DFT results

Within DFT (LDA), CdCu2O3 (space group #59) is found to have a volume per atom of 11.5 Å3/atom.
Y2RuSi (space group Amm2) was studied in DFT-HSE06, where its volume per atom equals 21.7 Å3/atom.
Within DFT-HSE06, La2Rh4ZnIn5 (space group Cmmm) is found to have a volume per atom of 21.0 Å3/atom.
In5As3SO2 (space group #25) was studied in MACE-MPA-0+D3(BJ) (machine-learned potential), where its volume per atom equals 26.1 Å3/atom.
GaTaO4 (space group Pnc2) was studied in MACE-MPA-0+D3(BJ) (machine-learned potential), where its volume per atom equals 10.8 Å3/atom.
Within HISS, Sr2ZnCd3Pb2Si2 (space group C2) is found to have a volume per atom of 25.4 Å3/atom.
Within DFT-PBEsol, CsRbTe (space group #129) (+3% biaxial strain in the (001) plane) is found to have a volume per atom of 55.2 Å3/atom.
Within DFT-r2SCAN, Ta2MoIr (space group #225) is found to have a volume per atom of 16.3 Å3/atom.
Within DFT-HSE06, Si2SnGe (space group #9) (-2% uniaxial strain along [001]) is found to have a volume per atom of 23.7 Å3/atom.
Within DFT-r2SCAN, Cu4Zr2Se3S3 (space group #8) (-1.5% biaxial strain in the (001) plane) is found to have a volume per atom of 19.8 Å3/atom.
Within DFT-r2SCAN, Ag2InGaSe4 (space group #82) is found to have a volume per atom of 26.4 Å3/atom.
Within PET-MAD-S 1.6 (machine-learned potential), CdSnN2 (space group I-42d) is found to have a volume per atom of 15.6 Å3/atom.